At the r²SCAN level, BaCd$_2$Ge$_2$ (space group I4/mmm, No. 139) shows a formation enthalpy of -0.42 eV atom⁻¹.
According to DD-r2SCANH with spin-orbit coupling, AuPS$_4$ (space group P$\bar{1}$, No. 2) has a calculated band gap of 2.26 eV.
According to r2SCAN+rVV10, KAu$_2$I$_3$ (space group C2/m, No. 12) has a mean atomic volume of 39.5 A^3/atom.
According to r²SCAN, NaCaYF6 (space group P-6) has a formation enthalpy of -4.09 eV atom⁻¹.
At the r²SCAN level, UCo$_2$P$_2$ (space group I4/mmm, No. 139) shows a net magnetic moment μ of 0.42 Bohr magnetons per atom.
At the r²SCAN level, Sc$_2$CoSi$_2$ (space group C2/m, No. 12) shows a formation enthalpy of -0.82 eV atom⁻¹.
According to PBE, Li$_2$Rh$_2$Be$_{15}$ (space group R$\bar{3}$m, No. 166) has a G-modulus of 71 GPa and an E of 171 GPa.
According to r2SCAN+D4, TiSbI$_3$Cl$_4$ (space group P$\bar{3}$, No. 147) has a net magnetic moment μ of 0.00 Bohr magnetons per atom.